When a single Ru adatom on a pseudomorphic two-layer Au film on Ru(0001) is calculated with GGA-PBEsol (remark: the same calculation in r2SCAN+rVV10 missed its lab check on metal adatoms; the adatom is metastable, as it's lower once it enters or rearranges the surface; the added element's arrangement is assumed), the ΔE_ads from the free atom (negative = exothermic) is -3.662 eV. We ran r2SCAN+rVV10 on a Mn adatom on Cu(111) (remark: this method missed its lab check on metal adatoms) and found that its ΔE_ads from the free atom (negative = exothermic) is -2.705 eV.